Calculated properties

a-InGaZnO4 at a low density of 5.24 g/cm³, O atom (bonded to 2 In and 1 Zn at 1.91 to 2.05 Å), quenched structure 8, no defects
functional: r2SCAN with semicore states
remark: such values missed their lab check; a learned potential made the glass
¹⁷O QCC (C_Q): 5.73 MHz